Simulation summary

Compound & Space group & Method & Electron effective mass [electron masses] \\
\hline
tetragonal KLiZnSe$_{2}$ & I$\bar{4}$m2, no. 119 & DFT-r2SCAN & 0.23 \\